Computed values

Cu4Al3GaO8 (C2/m, #12) by GGA-PBEsol → atomic volume 10 Å^3/atom
Rb2Se5 (C2/m, #12) by HSE → ΔH_f -0.6 eV per atom
CoPd (P3m1, #156) by r²SCAN+rVV10 → largest single-site spin moment (m_max) 2.179 Bohr magnetons; vs observed: CoPd (phase not stated): ordered moment = 1.97 μB (for Co, neutron diffraction)
CaZn2Si2 (I4/mmm, #139), (1 0 0)-oriented surface, 8.3 Å film by vdW-DF3-opt2 → calculated band gap E_g 0.0 eV
Ta3W2C5 (Immm, #71), (0 1 0)-oriented surface, 8.8 Å film by r²SCAN → average nearest-neighbor distance ⟨d_NN⟩ 2.142 angstrom, geometric slab thickness excluding atomic radii 7.187 angstrom, minimum interatomic distance 2.064 angstrom
ZrSeH2 (R3m, #160) by HSE → atomic volume 12 Å^3/atom
V4MoWNi2 (Cmmm) by r²SCAN → DOS near E_F (about ±0.4 eV) 1.156 states/eV per atom, ΔE_mix vs. P4/mmm V2MoNi and P4/mmm V2WNi 0.358 meV/atom
Lu2SbPO8 (P-42m, #111) by HSE06+BSE (remark: doubtful) → binding energy of the first direct exciton 1.141 eV, energy of the lowest optically active exciton 3.587 eV, n at 589 nm including e–h interaction 2.003
RuCu3Al8 (Pm-3m, #221), neutral aluminum-on-copper antisite defect (AlCu), 24-atom cell, from the pure elements by r²SCAN → E_f 0.9 eV
WRu2Al (Fm-3m) by r²SCAN → DOS near E_F (about ±0.2 eV) 1.206 states/eV per atom, ⟨v_F⟩ 2.355 10⁵ m/s
MgHfNi2Bi2 (I-42d, #122) by rev-vdW-DF2 (remark: doubtful: it includes the strain energy of another functional's geometry) → ΔH_f -0.3 eV per atom
SrMg2Sn2 (P4/nmm, #129), (1 0 0)-oriented surface, 9.5 Å film by r²SCAN → γ_surf 0.6 J/m²
Ca2IrPt3Si4 (P-4m2, #115) by HSE → DOS near E_F (about ±0.4 eV) 0.269 states/eV per atom
nickel dioxide (P6_3mc, #186), 2D sheet, 2 layers by optPBE-vdW → cleavage energy 0.4 J/m²
Au2Ag3Zn6 (C2/m, #12) by WC (remark: doubtful) → DOS near E_F (about ±0.4 eV) 0.295 states/eV per atom
CsCl-type VRu, magnesium-on-vanadium substitution (Mg_V), 1 in 16 by r²SCAN (remark: doubtful) → DOS near E_F (about ±0.4 eV) 1.295 states/eV per atom
Y5Ir4Pd (P4/mmm, #123), neutral iridium-on-palladium antisite defect (IrPd), 40-atom cell by GGA-PBEsol → DOS near E_F (about ±0.4 eV) 0.466 states/eV per atom
distrontium cuprate (Immm, #71), silicon-on-copper substitution (SiCu), 1 in 5 by r²SCAN → a-axis lattice constant 3.476 angstrom, unit cell dimension b 4.071 angstrom, c lattice constant 12.47 angstrom, average bond length at the dopant site (4 nearest neighbors) 1.708 angstrom, atomic volume change ΔΩ/Ω_0 1.637 %
CaMoSiO5 (C2/c), neutral O vacancy (site 3 of 3), 32-atom cell by r²SCAN (remark: doubtful) → cell spin magnetic moment 8 Bohr magnetons
ScZrCoSi2 (C2/m, #12), (0 0 1)-oriented surface, 8.2 Å film by vdW-DF3-opt1 → DOS near E_F (about ±0.2 eV) 0.997 states/eV per atom
monoclinic ScOF (P21/c), (010) surface, 10.2 Å film by LDA → EA 1.3 eV
Pd3S (Cmcm, #63) by GGA-PBEsol → ΔH_f -0.3 eV per atom
AgAl3 (Pmmn, #59), (0 1 0)-oriented surface, 8.0 Å film by r²SCAN (remark: doubtful) → DOS near E_F (about ±0.2 eV) 0.319 states/eV per atom
3R beta-CuCNS (R3m, #160), iron-on-copper substitution (FeCu), 1 in 8 by r²SCAN → a-axis lattice constant 3.794 angstrom, c lattice constant 16.37 angstrom, average nearest-neighbor distance at the doped site 1.906 angstrom, atomic volume change ΔΩ/Ω_0 0.255 %